Computed values

- ordered Sr0.8Ca0.2O (I4/m, tetragonal): r2SCAN+D3(BJ) static ε_r 18.3
- As1 Cs1 Mg1 (P4/nmm, tetragonal): DFT-PBEsol (remark: doubtful) static ε_r 12.2
- Al1 Cd2 Li1 Se4 (I-4, tetragonal): DFT-r2SCAN static ε_r 8.6
- La1 S1 Te1 Tl1 (R3m, rhombohedral): DFT-r2SCAN static ε_r 19.3
- Au1 K2 Na1 O1 (P4/mmm, tetragonal): DFT-PBEsol (remark: doubtful) static ε_r 13.1
- Cu2 Mg1 Se4 Si1 (Pmn21, orthorhombic): DFT-PBEsol (remark: doubtful) static ε_r 10.3
- Cu1 Na1 Se1 (Cmcm, orthorhombic), 2 GPa: DFT-PBEsol static ε_r 11.0
- ordered In0.5Ga0.5S0.5Te0.5 (Pmn21, orthorhombic): DFT-PBEsol (remark: doubtful) static ε_r 19.5
- Be1 S2 Se1 Te1 Zn3 (Pmm2, orthorhombic): DFT-PBEsol (remark: doubtful) static ε_r 10.0
- Ag1 Ga1 I4 (I-4, tetragonal): DFT-PBEsol static ε_r 6.4
- ordered Al1.5Ga0.5CO (Fmm2, orthorhombic), uniaxial [010] strain of +0.8%: DFT-PBEsol (remark: doubtful) static ε_r 12.9